First-principles data

monoclinic (P21/c) Hf0.5Zr0.5O2 with Mg on 3.12% of the cation sites and compensating vacancies on 1.56% of the O sites, clamped to the polar phase's (001) plane at +1% biaxial strain, in its own lowest orientation, one quasi-random Zr16Hf15MgO63 cell by LDA (remark: not checked against measurements) -> ⟨ε^S⟩, static relative permittivity 18.7, static ε_zz at fixed strain, z along the film normal, the long axis along z and the twofold axis normal to z 15.5, mean electronic dielectric constant 5.08, lowest principal low-frequency permittivity at constant strain, electronic plus ionic 15.3, intermediate principal value of the clamped static dielectric tensor 20.1, highest principal static relative permittivity at constant strain 20.8
quartz (SiO2) [P3221], B on the O site, in the growth that favours it most, with chemical potentials relative to the elements of -0.12 eV for B and -4.53 eV for O by r2SCAN with HSE06 band edges (remark: an unsure finite-size correction; not checked against measurements) -> charge-state +3 formation energy (E_F at the VB maximum) -4.28 eV, charge-state +2 formation energy (E_F at the VB maximum) -1.12 eV, charge-state -3 formation energy (E_F at the VB maximum) 23.87 eV
gaseous Pt(OH)2, name: dihydroxoplatinum by r2SCAN-D4//ωB97X-D3(BJ) (remark: the singlet is spin-contaminated, so the true gap may differ much; a ground state's spin is unsure) -> ΔE_elec(singlet − triplet) 0.01 eV
bare C54-phase TiSi2(001), surface Ti atom (bonded to 8 Si, and to Cl of the adsorbate; 0.1 Å above the adsorbate-free surface's top heavy atom) beside reacted Si2Cl6 (split into Cl2Si2 (on Si and Ti), 3 × Cl (on Ti) and Cl (on Si and Ti)), coverage 0.64 per nm² by PBEsol ΔSCF on r2SCAN+rVV10 geometries (remark: its lab check passed, but had no case like this; the thin slab distorts; the surface is metastable, as it has a lower form; other products may be lower) -> ΔE_B(Ti 2p3/2) relative to the substrate line 0.77 eV
rutile TiO2 with 2 Ti replaced by Bi and 1 oxygen vacancy in a supercell of 8 formula units, lowest arrangement found, stress-free, space group Cm, the ideal rutile cell's axes a ≤ b by GGA-PBEsol (remark: not checked against measurements) -> length of lattice vector a 4.845 Å, unit-cell edge length b 4.845 Å, cell parameter along the c axis 3.046 Å, formula-unit volume 35.58 Å^3, max. cell-angle deviation from 90° 5.5 deg
clean molybdenum (110) surface, reaction SiMe2(C2H4CF3)(NMe2) → SiMe2(C2H4CF3)* + NMe2* (SiMe2(C2H4CF3)(NMe2) = (dimethylamino)dimethyl(3,3,3-trifluoropropyl)silane), 1.12 nm² cell by RPBE//r2SCAN+rVV10 (remark: not checked against measurements) -> reaction energy from the separated reactants to the adsorbed products -0.22 eV
CCH2CH2CH(O)CHC adsorbed on Ru(0001) by rev-vdW-DF2 -> shortest adsorbate-to-substrate C–Ru bond distance 1.96 Å, shortest adsorbate-to-substrate O–Ru bond distance 2.09 Å, longest C–C bond in the adsorbed species 1.55 Å, C–O bond length in the adsorbate 1.45 Å
fluorine at the coincidence-lattice interface between the (001) faces of W and TiN, one solute atom per 0.80 nm², matched at 8:9 surface cells, rotated by 45°, TiN strained by -0.2% and -0.2% by r²SCAN (remark: not checked against measurements; an idealized interface, with no sites tried inside the TiN) -> E_seg,FS (solute, bulk W substitutional site to TiN fracture surface, negative if bound) -6.79 eV
monoclinic HfO2 [P21/c], Mo on the Hf site, charge -1, spin 3/2, about C1 symmetry, nucleus: Hf with 7 O at 2.05 to 2.24 Å, 3.16 Å from the atom with the most spin by HSE -> spin density integrated over the atom's Voronoi cell 0.003 electrons, spin-up minus spin-down s occupation in the atom's PAW sphere 0.001 electrons, d-orbital spin population in the atom's PAW sphere 0.001 electrons
xenon–thallium neutral-atom pair in isolation, lowest electronic state found, relative to the separate atoms by scalar-relativistic ωB97M-V (remark: not checked against measurements; lacks spin-orbit coupling, which matters here) -> interaction energy at a separation of 2 Å 9.750 eV, interaction energy at a separation of 2.2 Å 5.107 eV, interaction energy at a separation of 2.4 Å 2.656 eV, interaction energy at a separation of 2.6 Å 1.343 eV, interaction energy at a separation of 2.8 Å 0.640 eV, interaction energy at a separation of 3 Å 0.270 eV
reaction Co(iPr-dad)2* → Co(CH3CH(CH3)NCHCNCH(CH3)CH3)(iPr-dad)* + H* on Co/Si-terminated CoSi(100), iPr-dad: 1,4-diisopropyl-1,4-diazabutadiene by harmonic transition-state theory on optB88-vdW//rev-vdW-DF2 (remark: the same calculation in rev-vdW-DF2 missed its lab check on barriers) -> log10(k_rev/s⁻¹) at 300 °C, per site at unit coverages -9.2, log10 of the reactive uptake coefficient per gas-surface collision at T = 300 °C 0.0
Br on Se's site in free-standing monolayer 1T-HfSe2 by HSE (remark: depends on the cell's size; a lower bound, as the guest's own compounds aren't counted; not checked against measurements) -> E_f(q = 0), Hf-rich, μ_Br = μ(solid Br) -2.05 eV, E_f(q = 0), Se-rich, μ_Br = μ(solid Br) 0.28 eV
SiC(ads) → C(ads) + Si(ads) on Rh(211) by harmonic transition-state theory on RPBE//rev-vdW-DF2 -> log₁₀ of the forward rate constant k_f (s⁻¹) at 200 °C 8.2, log₁₀ of the forward rate constant k_f (s⁻¹) at 300 °C 9.1, log₁₀ of the forward rate constant k_f (s⁻¹) at 400 °C 9.7, log10(k_rev/s⁻¹) at 300 °C, per site at unit coverages 0.7
gaseous GeH3F by PBE0-D3(BJ) -> d_Ge-H (central atom-ligand bond) 1.524 Å, d_Ge-F (central atom-ligand bond) 1.739 Å, central Ge atomic charge from intrinsic atomic orbitals 0.86 e, net atomic charge of the central germanium atom by Bader partitioning 1.73 e
H_i defect in amorphous In-Ga oxide, cation ratio In:Ga = 2:1, 180-atom sample no. 6 by HSE (remark: a learned potential made the glass; the activation energy is too high, to judge by measurements) -> long-range migration barrier from the lowest-energy site, charge state +1 1.48 eV
alpha-As2Se3, Br on the Se site, on the 4e site with 2 As neighbours at a mean 2.43 Å by r2SCAN+rVV10 with HSE06 band edges (remark: this method missed its lab check on levels) -> zero-phonon line energy E_ZPL for capture of a hole by the defect with charge 0 1.01 eV, reorganisation energy λ for hole capture by a centre of charge 0 0.38 eV, mean phonon energy E_ph for capture of a hole by the 0 charge state 11 meV, lower bound on the Huang–Rhys factor S for hole capture in charge state 0 35.4, classical barrier height E_b for nonradiative h⁺ capture at q = 0 0.25 eV, emission bandwidth at 300 K for hole capture by a center of charge 0 0.33 eV